Calculated properties

| crystal | space group | system | functional | remark | result |
|---|---|---|---|---|---|
| ordered HfS0.5SeTe0.5 | P3m1, no. 156 | - | rev-vdW-DF2 | doubtful | density of electronic states g(E) within roughly 0.4 eV on either side of the Fermi level 0.169 states/eV per atom |
| ordered Hf0.2Zr0.4Ti0.4N | Immm, no. 71 | - | WC | - | density of electronic states g(E) within roughly 0.4 eV on either side of the Fermi level 0.393 states/eV per atom |
| ordered HfTa0.5Nb0.5C2 | P2/m, no. 10 | B substituting for C (next to 3 Hf, 1 Nb and 2 Ta), 25% B | rev-vdW-DF2 | - | density of electronic states g(E) within roughly 0.4 eV on either side of the Fermi level 0.260 states/eV per atom |
| Pb2Si4C5Ge | Cm | - | PBE+D3(BJ) | - | density of electronic states g(E) within roughly 0.4 eV on either side of the Fermi level 0.078 states/eV per atom |
| Mo3CoB3 | Cmcm | Pd substituting for Co, 1 in 6 | DFT-LDA | - | density of electronic states g(E) within roughly 0.4 eV on either side of the Fermi level 0.456 states/eV per atom |
| L12 Pt3Zn | Pm-3m | - | GGA-PBE | - | density of electronic states g(E) within roughly 0.4 eV on either side of the Fermi level 0.748 states/eV per atom |
| WMoSi4 | Cmmm | neutral Si-on-Mo antisite, 36-atom cell | revPBE | - | density of electronic states g(E) within roughly 0.4 eV on either side of the Fermi level 0.238 states/eV per atom |
| fcc palladium | - | - | GGA-PBE | doubtful | density of electronic states g(E) within roughly 0.4 eV on either side of the Fermi level 1.641 states/eV per atom |
| ordered Li2AuSi0.5Sn0.5 | R3m, no. 160 | - | AM05 | - | density of electronic states g(E) within roughly 0.4 eV on either side of the Fermi level 0.245 states/eV per atom |
| Ga2NAs | P3m1, no. 156 | Ge substituting for As (site 1 of 4), 25% Ge | vdW-DF2 | - | density of electronic states g(E) within roughly 0.4 eV on either side of the Fermi level 0.147 states/eV per atom |
| Pt3PdSi4 | Pm, no. 6 | neutral Pd vacancy, 32-atom cell | GGA-PBEsol | - | density of electronic states g(E) within roughly 0.4 eV on either side of the Fermi level 0.266 states/eV per atom |
| FeGa | Pm-3m, no. 221 | Li substituting for Ga, 1 in 16 | GGA-PBEsol | - | density of electronic states g(E) within roughly 0.4 eV on either side of the Fermi level 1.127 states/eV per atom; degree of spin polarisation around EF -64.35 %; net spin magnetic moment per cell 13.54 μ_B; largest atomic spin magnetic moment 1.005 μ_B |